| Compound | System | Functional | Remark | Result |
|---|---|---|---|---|
| surface reaction BHOH_ads → BH_ads + OH_ads over Mo(111) | - | optB88-vdW//rev-vdW-DF2 | not checked against measurements | reaction energy at infinite separation of the adsorbed species -0.14 eV |
| clean (0001) surface of ruthenium | reaction HfCl4 → HfCl3* + Cl* at a full inhibitor layer of 3-hexyne (bound by hexyne → C6H9* + ½ H2; 3.2 per nm²), 1.57 nm² cell | optB88-vdW//r2SCAN+rVV10 | not checked against measurements | ΔE_rxn (separated reactants → adsorbed products) 0.21 eV |
| w-CoO(0001) with a bridging OH density of 5.7 × 10¹⁴ cm⁻² (Co native oxide model) | reaction Ru(tmm)(CO)3 → Ru(tmm)(CO)2* + CO (Ru(tmm)(CO)3 = tricarbonyl(trimethylenemethane)ruthenium), 1.40 nm² cell | optB88-vdW//r2SCAN+rVV10 | not checked against measurements; this method nearly closes the oxide's gap | ΔE_rxn (separated reactants → adsorbed products) 0.10 eV; reaction energy from the separated reactants to the separated products 0.51 eV; energy of desorption of the volatile product 0.41 eV |
| amorphous phase of Sc₂O₃ | reaction Sc-O + H2O → Sc-OH + H-O of one molecule with one Sc-O bond, at one 2.31 Å bond picked as typical, with the attacked Sc bonded to 7 O, and the leaving O to 4 Sc at angles of 90°, 100° and 132° to the bond | PBE0-D3(BJ) on r2SCAN+rVV10 geometries | the same calculation in r2SCAN+rVV10 missed its lab check on reaction energies; a learned potential made the glass; other bonds change too; the search is unsure in glasses with a metal | reaction energy relative to the gas-phase molecule and the pristine glass (negative = exothermic) 1.09 eV |
| a-Si₃N₄ with 4.3 NH₂/nm² and 4.3 NH/nm² | reaction tBuCOOH → O2CtBu* + H* (by O-H scission, opening one of the surface's Si-N bonds; tBuCOOH = pivalic acid), 1.16 nm² cell | ωB97M-V//r2SCAN+rVV10 | not checked against measurements; its edge-sharing tetrahedra may be unusually reactive; one patch of a glass that a learned potential made; the slab has a lower form | ΔE_rxn (separated reactants → adsorbed products) -1.43 eV |
| non-crystalline HfO₂ with 6.7 surface OH groups per square nanometer | reaction O-H* + Hf(MeCp)2Me(OMe) → O-Hf(MeCp)2(OMe)* + CH4 (Hf(MeCp)2Me(OMe) = methoxo(methyl)bis(methylcyclopentadienyl)hafnium) at a full inhibitor layer of acetic acid (bound by AcOH + OH* → C2H3O2* + H2O; 6.7 per nm²), less one molecule per cell,, 1.19 nm² cell | HSE06-D3(BJ)//r2SCAN+rVV10 | not checked against measurements; a surface atom is drawn up, over an unknown barrier; one patch of a glass that a learned potential made | ΔE_rxn (separated reactants → adsorbed products) -1.45 eV; reaction energy from the separated reactants to the separated products -1.26 eV |
| Si₀.₅Ge₀.₅(100) 2×1 with a single H bonded to each dimer atom | etch step F2(g) → F (on a further Si) + F (on the site's own Si and its neighbour Ge), with the surface's Si-Ge (the named bond) parted (the first reaction of F2 near the Si-Ge dimer bond of (*Ge)(*GeH)(*Si)SiH), at a site where one Si atom starts bonded to H at 1.49, Si at 2.36, Ge at 2.40, Ge at 2.45 Å, 1.22 nm² cell | HSE06-D3(BJ)//r2SCAN+rVV10 | not checked against measurements; one random arrangement of the alloy | energy of reaction, separated reactants to product -5.74 eV |
| formation of SiH₃SiH₂* and H* from Si₂H₆* on the Ni/Si-terminated NiSi(111) slab at an initial coverage of 2.6 Si* per nm² | 1.16 nm² cell | optB88-vdW//rev-vdW-DF2 | not checked against measurements | reaction energy at infinite separation of the adsorbed species -0.75 eV |
| Nb(CH₂)(CH₃)₂Cl₂(ads) → Nb(CH₃)₂Cl₂(ads) + CH₂(ads) on NbSi₂(10-12) with Si termination | - | r2SCAN+rVV10//rev-vdW-DF2 | this method puts whole depositions too far uphill; a bond is so stretched that an adsorbate may be little more than its pieces; the surface itself rearranges | reaction energy at infinite separation of the adsorbed species -0.70 eV |
| cleavage of iodine from surface-bound SiI₂OH, with SiIOH and I both staying adsorbed, on Mo₃Si(110) terminated by silicon | - | RPBE//rev-vdW-DF2 | not checked against measurements | reaction energy at infinite separation of the adsorbed species 0.05 eV |
| reaction Ni(CH3C(O)CC(CH3)O)(acac)* → Ni(acac)* + CH3C(O)CC(CH3)O* on Al/Ni-terminated NiAl(110) | acac: acetylacetonate | rev-vdW-DF2 | this method puts whole depositions too far uphill | reaction energy at infinite separation of the adsorbed species 0.19 eV |
| non-crystalline Al₂O₃ with 7.2 surface OH groups per square nanometer | reaction [C2H5O]* + MoCl5 → Cl* + [C2H5O]MoCl4 at a full inhibitor layer of ethanol (bound by EtOH + OH* → C2H5O* + H2O; 5.4 per nm²), less one molecule per cell,, 1.11 nm² cell | HSE06-D3(BJ)//r2SCAN+rVV10 | not checked against measurements; one patch of a glass that a learned potential made; the slab has a lower form | reaction energy from the separated reactants to the separated products 0.14 eV |
| cleavage of fluorine from surface-bound SiHF, with SiH and F both staying adsorbed, on TaSi₂(10-12) terminated by silicon | - | optB88-vdW//rev-vdW-DF2 | not checked against measurements; the surface itself rearranges | reaction energy at infinite separation of the adsorbed species 0.09 eV |
| bare Cu(111) | reaction RuO4 → RuO3* + O* at a full inhibitor layer of ethanethiol (bound by EtSH → C2H5S* + ½ H2; 6.1 per nm²), less one molecule per cell,, 1.48 nm² cell | optB88-vdW//r2SCAN+rVV10 | not checked against measurements | ΔE_rxn (separated reactants → adsorbed products) -1.70 eV |
| conversion of surface-bound cyclo[C(CHCH)CCHCHCH] to cyclo[C(CHC)CCHCHCH] by O adatoms, with OH* as co-product, on Rh(211) | - | optB88-vdW//rev-vdW-DF2 | not checked against measurements | reaction energy at infinite separation of the adsorbed species -0.15 eV |
| Ni(CO)₂(ads) → Ni(CO)(ads) + CO(ads) on NiSi₂(111) with Si termination | - | RPBE//rev-vdW-DF2 | this method puts whole depositions too far uphill | reaction energy at infinite separation of the adsorbed species 0.41 eV |
| decomposition of SiCl₂CH₃* to CH₃* + SiCl₂* on the Si-terminated (10-11) facet of hexagonal-phase MoSi₂ | - | r2SCAN+rVV10//rev-vdW-DF2 | not checked against measurements | reaction energy at infinite separation of the adsorbed species -0.45 eV |
| Si(110) with H termination away from the reaction site | reaction PH2C(CH3)3(g) → PH2* + C(CH3)3* (dissociative adsorption) at two bonded surface atoms (bare Si and bare Si), 1.25 nm² cell | RPBE//r2SCAN+rVV10 | not checked against measurements | product energy referenced to the separated reactants -0.54 eV |
| reaction Al(EtCp)(CH3)* → Al(CH3)* + (EtCp)* on Al-terminated RuAl(100) | - | optB88-vdW//rev-vdW-DF2 | this method puts whole depositions too far uphill | reaction energy at infinite separation of the adsorbed species 0.37 eV |
| non-crystalline SiO₂ with 4.1 surface OH groups per square nanometer | reaction O-[C3H9Si]* + MoCp2H2 → O-MoH(C5H5)2* + [C3H9Si]H (MoCp2H2 = bis(cyclopentadienyl)dihydridomolybdenum) at a full inhibitor layer of (dimethylamino)trimethylsilane (bound by SiMe3(NMe2) + H* → SiC3H9* + C2H7N; 2.8 per nm²), 1.45 nm² cell | r2SCAN+rVV10 | not checked against measurements; one patch of a glass that a learned potential made; the slab has a lower form | ΔE_rxn (separated reactants → adsorbed products) 1.34 eV; reaction energy from the separated reactants to the separated products 0.79 eV |
| non-crystalline TiO₂ with 4.1 surface OH groups per square nanometer | reaction O-H* + Ru(EtCp)2 → O-Ru(EtCp)* + EtCpH (Ru(EtCp)2 = bis(ethylcyclopentadienyl)ruthenium) at a full inhibitor layer of butanethiol (bound by BuSH + OH* → C4H9S* + H2O; 2.7 per nm²), 1.46 nm² cell | optB88-vdW//r2SCAN+rVV10 | not checked against measurements; one patch of a glass that a learned potential made; the separated products may be too high | reaction energy from the separated reactants to the separated products 1.71 eV |
| the reaction CHCHC* → CCHC* + H* on Si/Ti-terminated C54-TiSi2(131) (axes a < b < c) | - | r2SCAN+rVV10//rev-vdW-DF2 | not checked against measurements | reaction energy at infinite separation of the adsorbed species 0.33 eV |
| the reaction cyclo[CH2CH2CHCHCH]* → CpH* + H* on Si-terminated IrSi(011) (axes b < a < c) | - | r2SCAN+rVV10//rev-vdW-DF2 | not checked against measurements | reaction energy at infinite separation of the adsorbed species -0.05 eV |
| reaction SiH3OC(CH3)(CHC(CH3)(O))* → SiH2OC(CH3)(CHC(CH3)(O))* + H* on Sc/Si-terminated ScSi(010) (axes c < a < b) | - | RPBE//rev-vdW-DF2 | not checked against measurements; the program warned about an electronic state; a lower, chelated state may have been missed | reaction energy at infinite separation of the adsorbed species -0.21 eV |
| the reaction CH3C* + O* → CH2C* + OH* on Ni(111) | - | optB88-vdW//rev-vdW-DF2 | not checked against measurements | reaction energy at infinite separation of the adsorbed species 0.47 eV |
| the reaction Al(N(CH3)3)* → Al* + N(CH3)3* on Al-terminated θ-CuAl2(001) | - | optB88-vdW//rev-vdW-DF2 | this method puts whole depositions too far uphill | reaction energy at infinite separation of the adsorbed species -0.19 eV |
| C–H bond scission in adsorbed ethylcyclopentadienyl to give cyclo[C(CHCH₃)CHCHCHCH]* + H* on Ir(211) | - | rev-vdW-DF2 | not checked against measurements | reaction energy at infinite separation of the adsorbed species -0.53 eV |
| clean (0001) surface of cobalt | reaction Hf(NMe2)4 → C8H23HfN4* + H* (by C-H scission; Hf(NMe2)4 = tetrakis(dimethylamido)hafnium) at a full inhibitor layer of ethanol (bound by EtOH → C2H5O* + ½ H2; 5.4 per nm²), 1.47 nm² cell | optB88-vdW//r2SCAN+rVV10 | not checked against measurements; the inhibitors move aside, over an unknown barrier | ΔE_rxn (separated reactants → adsorbed products) 0.75 eV |
| AlH₂(CH₂CHCH₂)* → AlH₂* + CH₂CHCH₂* on Al/Co-terminated CoAl(110) | - | optB88-vdW//rev-vdW-DF2 | this method puts whole depositions too far uphill | reaction energy at infinite separation of the adsorbed species -0.14 eV |
| amorphous MoO3 with 4.1 OH per nm² (a model of molybdenum's native oxide) | reaction O-[C3H9Si]* + HfCl4 → O-HfCl3* + [C3H9Si]Cl at a full inhibitor layer of (dimethylamino)trimethylsilane (bound by SiMe3(NMe2) + H* → SiC3H9* + C2H7N; 2.7 per nm²), 1.46 nm² cell | rev-vdW-DF2//r2SCAN+rVV10 | not checked against measurements; one patch of a glass that a learned potential made | ΔE_rxn (separated reactants → adsorbed products) 0.71 eV; reaction energy from the separated reactants to the separated products 0.19 eV |
| reaction AlH2(N(CH3)2)* → AlH2* + N(CH3)2* on Al-terminated γ-TiAl(110) | - | rev-vdW-DF2 | this method puts whole depositions too far uphill | reaction energy at infinite separation of the adsorbed species 0.32 eV |
| bare W(110) | reaction MoOCl4 → MoOCl3* + Cl* at a full inhibitor layer of bis(dimethylamino)dimethylsilane (bound by SiMe2(NMe2)2 → SiC4H12N* + C2H6N*; 1.3 per nm²), 1.48 nm² cell | r2SCAN+rVV10 | not checked against measurements; other bonds change too | ΔE_rxn (separated reactants → adsorbed products) -5.40 eV |